{"formula": "Ta2WMo2", "sg": "Fmm2", "xc": "BEEF-vdW", "DOS within ~0.4 eV of EF [states/eV per atom]": 0.630}
{"formula": "Ta₂Se", "sg": "P4/nmm", "case": "antimony incorporated on the tantalum sublattice (13-fold site), doped with 25% antimony", "xc": "HSE06+D3(BJ)", "remark": "doubtful: the average over energy may be far from the value at the Fermi level itself, and can even change the other way", "DOS within ~0.4 eV of EF [states/eV per atom]": 0.440}
{"formula": "TiV3C2P2", "sg": "P3m1", "case": "neutral N interstitial, 32-atom cell", "xc": "HSEsol", "DOS within ~0.4 eV of EF [states/eV per atom]": 0.314}
{"formula": "Ag₄Al₇", "sg": "P1", "case": "lithium incorporated on the silver sublattice (site 2 of 4), 1 out of 12", "xc": "GGA-PBEsol", "DOS within ~0.4 eV of EF [states/eV per atom]": 0.309}
{"formula": "Hf2ZrC2N", "sg": "P3m1", "case": "Mo substituting for Hf (next to 3 C and 3 N), 1 in 8", "xc": "HSE", "DOS within ~0.4 eV of EF [states/eV per atom]": 0.205}
{"formula": "Sc₂Fe₃Ir", "sg": "R3̄m", "case": "neutral antisite iridium on the iron sublattice, 24 atoms per supercell", "xc": "HISS", "DOS within ~0.4 eV of EF [states/eV per atom]": 0.284, "spin polarization ratio near the Fermi energy [%]": -1.23, "cell spin magnetic moment [Bohr magnetons]": 27.38, "largest local spin magnetic moment μ_spin [Bohr magnetons]": 3.183}
{"formula": "Sc5Co2As", "sg": "Fmmm", "xc": "r²SCAN+rVV10", "DOS within ~0.4 eV of EF [states/eV per atom]": 0.945}
{"formula": "TiRh4Zn2Al", "sg": "P4/mmm", "case": "V substituting for Ti, 1 in 4", "xc": "r²SCAN+SOC", "DOS within ~0.4 eV of EF [states/eV per atom]": 0.242}